Simulation summary

monoclinic AlInTe3 in Cm was studied in r²SCAN+rVV10, where its formation energy equals -0.46 eV per atom.
Within r²SCAN+rVV10, tetragonal ZrK4Te4 in P42/nmc is found to have a formation energy of -1.22 eV per atom.